Computed values

YBi2ScO6 (P1) | OFR2 (remark: doubtful: it includes the strain energy of another functional's geometry) | energy of mixing from Y3ScO6 and Bi3ScO6 in the R-3 structure: 10.35 meV/atom